First-principles data

Ru atom occupying one Sc site at a Σ11 (113)/[1$\bar{1}$0] symmetric tilt grain boundary in Cu3Au-type Al$_{3}$Sc, replacing the most tightly squeezed scandium atom, one solute atom for every 1.11 nm² | DFT (r2SCAN) (remark: not checked against measurements) | ΔE$_{seg}$ from a substitutional site in bulk Al$_{3}$Sc (negative = attractive) -0.10 eV